DFT results

Compound & Symmetry & Case & Functional & Remark & Result \\
\hline
YNi2In & P63/mmc & - & DFT (PBEsol) & - & density of electronic states g(E) within roughly 0.2 eV on either side of the Fermi level 0.675 states/eV per atom \\
mitrofanovite Pt3Te4 & - & - & DFT (PBEsol) & - & density of electronic states g(E) within roughly 0.2 eV on either side of the Fermi level 0.323 states/eV per atom \\
In4GaSb5 & R-3m & at 2 gigapascals & EV93 & - & density of electronic states g(E) within roughly 0.2 eV on either side of the Fermi level 0.570 states/eV per atom \\
MgRh2CoC & P4/mmm & - & hybrid DFT (HSE06) & doubtful: the run may have ended in a false, metastable or unconverged electronic or spin state & density of electronic states g(E) within roughly 0.2 eV on either side of the Fermi level 0.271 states/eV per atom; spin polarisation in the vicinity of the Fermi level -43.22 %; single-crystal elastic constant C11 338.9 GPa; single-crystal elastic constant C12 113.8 GPa; single-crystal elastic constant C13 76.00 GPa; single-crystal elastic constant C33 266.4 GPa \\
CeSi & Pnma & +1.6% axial strain along [010] at fixed cross-section & DFT (PBEsol) & - & density of electronic states g(E) within roughly 0.2 eV on either side of the Fermi level 3.309 states/eV per atom; spin polarisation in the vicinity of the Fermi level 49.43 %; largest on-site spin moment 0.472 Bohr magnetons; energy difference ΔE with respect to the unstrained lattice 2.242 meV atom⁻¹; axial stress under uniaxial loading (tensile positive) 1.990 GPa \\
V3Ru3Ga2 & R3m & - & HSEsol & - & density of electronic states g(E) within roughly 0.2 eV on either side of the Fermi level 0.298 states/eV per atom \\
Zr3ReAl3Si2 & P-62m & +1% axial strain in the [0001] direction & vdW-DF3-opt2 & - & density of electronic states g(E) within roughly 0.2 eV on either side of the Fermi level 0.560 states/eV per atom \\
Zr2IrNi3Si4 & P-4m2 & - & MN15-L & - & density of electronic states g(E) within roughly 0.2 eV on either side of the Fermi level 0.377 states/eV per atom \\
WReSeS3 & - & sheet, -2% uniaxial strain along a shortest lattice vector & DFT (r2SCAN) & - & density of electronic states g(E) within roughly 0.2 eV on either side of the Fermi level 0.445 states/eV per atom; energy difference ΔE with respect to the unstrained lattice 3.529 meV atom⁻¹; uniaxial stress (tension positive) -1.949 N/m \\
NbRh2 & I4/mmm & - & TM & - & density of electronic states g(E) within roughly 0.2 eV on either side of the Fermi level 1.045 states/eV per atom; mean Fermi velocity ⟨v_F⟩ 4.520 10⁵ m/s \\
Ge4Si3C & R3m & -3% (11-20) biaxial strain & DFT (r2SCAN) & - & density of electronic states g(E) within roughly 0.2 eV on either side of the Fermi level 0.053 states/eV per atom; energy difference ΔE with respect to the unstrained lattice 23.92 meV atom⁻¹; average of the two in-plane principal stresses (tension taken as positive) -6.946 GPa \\
LuNb2Al4 & I4/mmm & +3% biaxial strain parallel to (001), zero out-of-plane strain & AM05 & - & density of electronic states g(E) within roughly 0.2 eV on either side of the Fermi level 0.528 states/eV per atom \\
TiSe & Pnma & -0.8% uniaxial strain along [001] & TM & - & density of electronic states g(E) within roughly 0.2 eV on either side of the Fermi level 0.558 states/eV per atom \\
Sr4Sn3Si & Pmm2 & - & TM & - & density of electronic states g(E) within roughly 0.2 eV on either side of the Fermi level 0.450 states/eV per atom \\
SbSO & I4/mmm & - & DFT-LDA & - & density of electronic states g(E) within roughly 0.2 eV on either side of the Fermi level 0.113 states/eV per atom \\
Pd3Bi & I4/mmm & - & WC & - & density of electronic states g(E) within roughly 0.2 eV on either side of the Fermi level 0.430 states/eV per atom; mean Fermi velocity ⟨v_F⟩ 5.223 10⁵ m/s \\